Calculated properties

According to LAK on r²SCAN geometries, an O atom (bonded to 2 Ga; 2.91 Å from the defect) at an O vacancy (charge 0; the missing O was bonded to 2 Ga and 1 Zn; nearest metals Ga at 1.5 Å, Ga at 1.6 Å, Zn at 2.7 Å, Ga at 3.0 Å and Ga at 3.5 Å) in amorphous In-Ga-Zn-O (In:Ga:Zn = 1:4:1) (remark: such values missed their lab check; a learned potential made the glass) has a ¹⁷O QCC (C_Q) of -4.59 MHz.

At the HSE06 on r²SCAN geometries level, an O atom (bonded to 3 In and 1 Zn; 2.59 Å from the defect) at interstitial H (charge +1; as a hydroxyl; nearest metals Zn at 2.4 Å, In at 2.8 Å, In at 2.8 Å, In at 2.9 Å and In at 3.2 Å) in amorphous In-Zn oxide (In:Zn = 2:1) (remark: such values missed their lab check; a learned potential made the glass) shows a ¹⁷O QCC (C_Q) of 3.85 MHz.

At the r²SCAN level, an O atom (bonded to 4 In; to 3 In without the defect; 2.81 Å from the defect) at an O vacancy holding one H (charge -1; as H on metal; the missing O was bonded to 2 In, 1 Ga and 1 Zn; nearest metals Ga at 1.9 Å, Zn at 2.1 Å, In at 2.2 Å, In at 2.4 Å and In at 3.6 Å) in amorphous In-Ga-Zn oxide (In:Ga:Zn = 3:2:1) (remark: such values missed their lab check; a learned potential made the glass; it may ionize in a larger cell; metals trap two of the electrons, and in HSE06 such forms are almost never as stable as charge +1) shows a ¹⁷O QCC (C_Q) of 3.42 MHz and an asymmetry ηQ of the quadrupole coupling tensor of 0.67.

According to r²SCAN with semicore states, an O atom (bonded to 3 Ga at 1.87 to 1.98 Å) in amorphous gallium-zinc oxide (5:1 Ga:Zn) (pristine structure from quench run 4) (remark: such values missed their lab check; a learned potential made the glass) has a ¹⁷O QCC (C_Q) of 5.14 MHz.

At the r²SCAN level, an O atom (bonded to 2 Ga and 1 Zn; 3.24 Å from the defect) at interstitial H (charge -1; as H on metal; nearest metals Zn at 1.7 Å, Zn at 1.7 Å, Ga at 2.6 Å, Ga at 3.0 Å and Zn at 3.4 Å) in amorphous gallium-zinc oxide (1:1 Ga:Zn) (remark: such values missed their lab check; a learned potential made the glass; the structure isn't a minimum in HSE06; usually not the lowest form at this charge) shows a ¹⁷O QCC (C_Q) of 4.34 MHz and an asymmetry ηQ of the quadrupole coupling tensor of 0.29.

At the r²SCAN with semicore states level, an O atom (bonded to 2 In and 2 Ga at 1.86 to 2.29 Å) in amorphous In-Ga-Zn-O (In:Ga:Zn = 2:3:1) (pristine structure from quench run 7) (remark: such values missed their lab check; a learned potential made the glass) shows a ¹⁷O QCC (C_Q) of 3.44 MHz.